When the Pt-Cu compound PtCu3 (R-3m, #166) is calculated with WC, the D(E) averaged from about 0.2 eV below to about 0.2 eV above E_F is 0.339 states/eV per atom and the average Fermi velocity is 8.535 10⁵ m/s.